Computed values

Crystal, Case, Theory, d_min(In_ads-S_surf) [Å], Largest-magnitude change in In-Cl bond length on adsorption (signed) [Å]
InCl3 adsorbed on monolayer MoS2 (freestanding), "coverage 0.72 per nm², intact", r2SCAN+rVV10, 2.76, 0.028